Simulation summary

RuAsSe (P2₁/c) by DFT-HSE06 => average distance from the Ru site to its 6 nearest neighbors 2.453 Å